{"formula": "Sr2CaO3", "sg": "P-3m1", "case": "at 600 K", "xc": "DFT (r2SCAN)", "cubic-to-harmonic force ratio in percent at classical thermal displacements": 21, "percentage of the inverse lifetime of heat-carrying phonons due to four-phonon collisions": 12, "coherence contribution to lattice thermal conductivity in percent": 9}